Compound & Space group & Functional & Result \\
\hline
NO2Ti6 & P-31m & r2SCAN & r2SCAN square-wire resistivity ρ (w = 8 nm, T = 300 K, any SOC correction included) 93.8 μΩ·cm; electron transport relaxation time τtr at room temperature (Drude model, r2SCAN, incl. any SOC correction) 7.4 fs; electrical resistivity due to phonon scattering at 77 K in the Ziman approximation, using r2SCAN with any correction for spin-orbit interaction 7.37 μΩ·cm; r2SCAN plasma energy including any spin-orbit correction 2.75 eV; temperature coefficient of the phonon-limited resistivity at room temperature (r2SCAN, with any spin-orbit correction) 0.417 % per K; electrical resistivity anisotropy ratio (max/min) 1.16 \\
antiperovskite Ho3InN & - & r2SCAN & r2SCAN square-wire resistivity ρ (w = 8 nm, T = 300 K, any SOC correction included) 51.2 μΩ·cm; electron transport relaxation time τtr at room temperature (Drude model, r2SCAN, incl. any SOC correction) 18.4 fs; electrical resistivity due to phonon scattering at 77 K in the Ziman approximation, using r2SCAN with any correction for spin-orbit interaction 3.91 μΩ·cm; r2SCAN plasma energy including any spin-orbit correction 3.32 eV; temperature coefficient of the phonon-limited resistivity at room temperature (r2SCAN, with any spin-orbit correction) 0.378 % per K; ρ_max/ρ_min over directions (r2SCAN, SOC-corrected where applicable) 1.00 \\
B4Nb3 & Immm & r2SCAN & r2SCAN square-wire resistivity ρ (w = 8 nm, T = 300 K, any SOC correction included) 18.7 μΩ·cm; electron transport relaxation time τtr at room temperature (Drude model, r2SCAN, incl. any SOC correction) 14.7 fs; electrical resistivity due to phonon scattering at 77 K in the Ziman approximation, using r2SCAN with any correction for spin-orbit interaction 0.65 μΩ·cm; r2SCAN plasma energy including any spin-orbit correction 5.83 eV; temperature coefficient of the phonon-limited resistivity at room temperature (r2SCAN, with any spin-orbit correction) 0.461 % per K; ρ_max/ρ_min over directions (r2SCAN, SOC-corrected where applicable) 1.43 \\
Y2ZrN3 & P-3m1 & r2SCAN & r2SCAN square-wire resistivity ρ (w = 8 nm, T = 300 K, any SOC correction included) 36.0 μΩ·cm; electron transport relaxation time τtr at room temperature (Drude model, r2SCAN, incl. any SOC correction) 10.6 fs; phonon-limited electrical resistivity at 77 K from the Ziman formula 1.32 μΩ·cm; r2SCAN plasma energy including any spin-orbit correction 4.68 eV; temperature coefficient of the phonon-limited resistivity at room temperature (r2SCAN, with any spin-orbit correction) 0.464 % per K; ρ_max/ρ_min over directions (r2SCAN, SOC-corrected where applicable) 1.86 \\